| Compound | Symmetry | Theory | ρ(300 K) for 8 nm × 8 nm wire from r2SCAN [μΩ·cm] |
|---|---|---|---|
| Be2Cu | Fd-3m, #227 | DFT-r2SCAN | 22.2 |
| InPt4PdSi | P4/mmm, #123 | DFT-r2SCAN | 23.2 |